Computed values

r2SCAN meta-GGA gives YBiAl2O6 (space group R3) a crystallographic density Dx of 7.06 g/cm³, a formation energy with respect to competing phases of 67 meV/atom and a cohesive energy Ec of 5.98 eV/atom.
r²SCAN+U gives CrHfSbO6 (space group P-31c) a ΔEf of -2.59 eV/atom.
r²SCAN+rVV10 predicts that PbPoS3 (space group R3c) has a magnetization M of 0.00 Bohr magnetons per atom.
r2SCAN meta-GGA gives MgGa2As2 (space group R-3m) a ΔEf of -0.42 eV/atom.
r²SCAN+U predicts that NiAs2O4 (space group P4_2/mbc) has a lowest zone-centre optical mode frequency of 57 cm⁻¹.
r2SCAN meta-GGA gives BaPbAl4O8 (space group Ama2) an ε_elec from r2SCAN of 3.14.
r2SCAN meta-GGA predicts that CoBe8Ga (space group R-3m) has a cell volume per atom of 8.8 A^3/atom.
phonons alone in PBEsol, at 300 K, with spin-orbit coupling predicts that Hf3Ti2SnB8 (space group P-6m2) has a phonon-limited electrical resistivity at 300 K including spin-orbit coupling of 10.60 μΩ·cm and an electron mean free path at 300 K including spin-orbit coupling of 25.4 nm.
r²SCAN+rVV10 gives NbRhGe (space group P-62m) a ΔEf of -0.61 eV/atom.
HSE06+D3 predicts that InSiSe3 (space group R-3) has a position of the strongest Raman peak (HSE06) of 169 cm⁻¹, a HSE06 Raman efficiency of the most intense line above 50 cm⁻¹ of 5883.1 10⁻⁹ per cm and steradian, a total Raman scattering efficiency above 50 cm⁻¹ (HSE06, LO modes excluded) of 7457.3 10⁻⁹ per cm and steradian, an integrated intensity of the strongest Raman mode normalized to the total spectral area, calculated with HSE06 of 79 % and a highest zone-centre vibrational wavenumber from HSE06, excluding the LO shift of 559 cm⁻¹.
r2SCAN meta-GGA predicts that Ti5Be2B8 (space group Cmmm) has a lowest principal value of ρe-ph at 300 K from r2SCAN with any correction for spin-orbit interaction of 9.34 μΩ·cm.
r²SCAN+U gives the (0001) Sc3MoO6 surface (space group R-3) a surface energy per unit area of 1.51 J/m².
r²SCAN+rVV10 gives CaSn4Te5 (space group I4/mmm) a cell volume per atom of 31.9 A^3/atom.
AMSET without the carriers' screening of phonons (r²SCAN's bands fitted to HSE06's, with spin-orbit coupling) predicts that RaTe3 (space group P-42_1m) (temperature: 600, bands: hse06, carriers: holes, doping: 19) has a hole mobility at 600 K (AMSET) of 3 cm²/(V s), an AMSET hole mobility along the second-best axis at 600 K of 3 cm²/(V s), a relative contribution of polar optical phonons to hole scattering in the pure crystal at 600 K of 93 %, a hole POP scattering rate at 600 K (undoped crystal) of 315.4 per ps, an AMSET-calculated mobility at 600 K for a hole concentration of 10¹⁹ cm⁻³ of 2 cm²/(V s) and an AMSET-predicted p-type electrical conductivity at a carrier density of 10¹⁹ cm⁻³ and T = 600 K of 4 S/cm.
Boltzmann equation in PET-MAD, on a structure that the potential relaxed and DFT didn't, with O's mass set to 32 gives Y2O2Te (space group I4/mmm) (temperature: 300, grain: 20, mass of: O, mass: 32.0) an orientationally averaged κph at T = 300 K from the BTE with a machine-learned force field and an artificial mass for one element of 11.57 W/(m K), a phonon thermal conductivity κph in the best heat-conducting direction at 300 K with the mass of one atomic species altered (Boltzmann transport, machine learning interatomic potential) of 14.89 W/(m K), a lattice thermal conductivity along the least conductive direction at 300 K (BTE, machine-learned potential, atomic mass of one element changed) of 4.93 W/(m K), a ratio of maximum to minimum directional lattice thermal conductivity at 300 K from the Boltzmann transport equation with a machine learning potential and a modified atomic mass for one element of 3.02, a MLIP-BTE mean phonon thermal conductivity κph at 300 K with no isotopic disorder and the atomic mass of one element replaced of 11.76 W/(m K) and an average fractional linewidth Γ/ω at T = 300 K from the ML-potential phonon BTE with a fictitious mass for one atomic species of 0.98 %.
r²SCAN+rVV10 gives InGaSe3 (space group R3m) a modulus of rigidity (G) of 19 GPa and an E of 48 GPa.